Computed values

| formula | case | method | remark | Bader charge of the reacting W atom at the transition state [e] | Bader charge of the reacting C atom at the transition state [e] | Bader charge of the reacting H atom at the transition state [e] |
|---|---|---|---|---|---|---|
| bare W(110) | reaction Hf(NMe2)4 → C8H23HfN4* + H* (by C-H scission; Hf(NMe2)4 = tetrakis(dimethylamido)hafnium) at a full inhibitor layer of phenol (bound by phenol → C6H5O* + ½ H2; 2.7 per nm²), less one molecule per cell,, 1.48 nm² cell | r2SCAN+rVV10 | an unconfirmed saddle | 0.10 | 0.54 | -0.36 |